With DFT-r2SCAN, we obtain for Zr3BeSi3 [Imm2] a total magnetic moment per atom of 0.00 μB/atom. With r²SCAN+rVV10, we obtain for TlAl₃Te₅ [Cm, no. 8] a total magnetic moment per atom of 0.00 μB/atom.